Simulation summary

* otherwise H-terminated Si(001)-(2×1), reaction SiHCl3(g) → SiHCl2* + Cl* (dissociative adsorption) at neighbouring atoms of two dimers in one row (bare Si and bare Si), cell cross-section 2.36 nm² parallel to the surface: r2SCAN+rVV10 length of the new Si-Si bond in the product 2.34 Å, length of the new Cl-Si bond in the product 2.09 Å